Simulation summary

| Formula | Space group | Functional | Remark | Lattice constant a [Å] | Lattice constant c [Å] | Density [g/cm³] | Mean distance to the nearest neighbour [Å] | Mean distance from Sr to its 22 nearest neighbours [Å] | expt. |
|---|---|---|---|---|---|---|---|---|---|
| As2Fe2Sr | I4/mmm, #139 | PBE | doubtful | 3.976 | 11.64 | 6.304 | 2.517 | 3.574 | a = 3.929, c = 12.317 Å (ThCr2Si2 type, single crystal, 250 K, single-crystal x-ray diffraction), density 6.098 g/cm³ (ThCr2Si2 type, single crystal, 250 K, single-crystal x-ray diffraction) |